DFT results

| Compound | Symmetry | System | Method | Result |
|---|---|---|---|---|
| Ti6MoCo5 | Immm, orthorhombic | (001) surface, 6.3 Å film | PBEsol+DMFT | largest lasting moment of a d shell in the paramagnet 0.167 μB; largest instantaneous moment of a d shell 1.705 μB; mass enhancement of the quasiparticles 1.266 |
| KNbO3 | R-3 | (11-20) surface, 10.9 Å film | HSE06 hybrid DFT | ionization potential 7.61 eV |
| tetragonal Fe2B | I4/mcm, tetragonal | Au-for-Fe substitution, 1 in 16 | r2SCAN meta-GGA | density of states within about 0.4 eV of the Fermi level 0.429 states/eV per atom; spin polarisation near the Fermi level -42.93 %; net spin moment of the cell 34.97 μB; largest spin moment on one atom 2.630 μB |
| WMn2Ga | Fm-3m, cubic | (110) surface, 8.3 Å film | DFT (PBEsol) | net magnetic moment 0.52 μB per atom |
| TaN | P-62m, hexagonal | Cu-for-Ta substitution (3-fold site), 1 in 18 | DFT-LDA | density of states within about 0.4 eV of the Fermi level 0.201 states/eV per atom |
| La3Pt3Ni | Imm2, orthorhombic | (100) surface, 10.1 Å film | DFT (PBEsol) | surface energy 1.24 J/m² |
| ordered Ta0.5Nb1.5O5 | Pm, monoclinic | - | DFT (PBEsol) | energy of mixing from Ta2O5 and Nb2O5 in the Pbam structure 0.611 meV/atom |
| Sn2Ge11Si3 | Pm | Al substituting for Ge (site 1 of 11), 9.09% Al | r2SCAN meta-GGA | lattice constant a 7.081 Å; lattice constant b 4.043 Å; lattice constant c 13.49 Å; mean distance from the doped site to its 4 nearest neighbours 2.500 Å; change in volume per atom 0.423 % |
| FrLiPo | P4/nmm, tetragonal | neutral H in an interstitial position, 24-atom cell | HSE06 hybrid DFT | calculated widest gap near the Fermi level 1.519 eV; calculated gap between filled and empty levels 0.000 eV; net spin moment of the cell 1 μB; largest spin moment on one atom 0.463 μB |
| K2Cu3Ge5O14 | P-1 | - | r2SCAN+rVV10 | largest spin moment on one atom 0.690 μB |
| Ti4IrRh | P4/mmm, tetragonal | (101) surface, 8.7 Å film | HSE06 hybrid DFT | density of states within about 0.2 eV of the Fermi level 0.607 states/eV per atom |
| Bi2O2BrI | P4mm, tetragonal | - | r2SCAN meta-GGA | mean electron effective mass 0.36 electron masses |
| RhIr2Te6 | C2/m | - | r2SCAN meta-GGA | volume 24.2 Å³ per atom |
| La3Bi2Te | Immm, orthorhombic | (100) surface, 9.2 Å film | DFT-LDA | density of states within about 0.2 eV of the Fermi level 0.556 states/eV per atom |
| Co2PtTe4 | Fd-3m, cubic | neutral Pt-site vacancy, 28-atom cell | r2SCAN+rVV10 | density of states within about 0.4 eV of the Fermi level 0.413 states/eV per atom |
| GdTe2 | P4/nmm, tetragonal | (100) surface, 11.0 Å film | DFT (PBEsol) | net magnetic moment 2.30 μB per atom |